We ran r2SCAN+U on Bi2FeGaO6 (space group Pc) and found that its density is 8.59 g/cm^3.
When stannite-type Cu2CdSiTe4 (temperature: 300) is calculated with r2SCAN, the κL,c(300 K) from DFT (r2SCAN) + phonon BTE is 4.21 W/(m·K).